First-principles data

Compound  Symmetry  Case  Functional  Remark  Result
low-density a-InGaZnO4 (ρ = 5.53 g/cm³)  -  metal with a share of the trapped electrons at an O vacancy (charge 0)  HSE06 on r2SCAN geometries  such values missed their lab check, which had only other elements; a learned potential made the glass; some sites may ionize in a larger cell; some sites include a lasting rearrangement of the glass  site-averaged magnitude of C_Q for ¹¹⁵In (25 sites with In in that position) 288 MHz; ¹¹⁵In quadrupole coupling e²qQ/h (C_Q), smallest magnitude among 25 sites occupied by In 101 MHz; ¹¹⁵In nuclear quadrupole coupling constant C_Q (absolute value, maximum over 25 indium sites) 459 MHz; ¹¹⁵In C_Q magnitude std. dev. (1σ, 25 In sites) 89 MHz; mean abs(C_Q) of ¹¹⁵In bonded to 3 O (3 sites) 313 MHz; mean abs(C_Q) of ¹¹⁵In bonded to 4 O (20 sites) 287 MHz
quartz (silicon dioxide)  P3_221  Al_Si-Ga_Si pair, defect charge -1, C1 point symmetry  DFT (r2SCAN)  -  mean separation of the defect's aluminum atom from 3 neighbouring oxygen atoms 1.710 Å; total spin moment m_spin 1 Bohr magnetons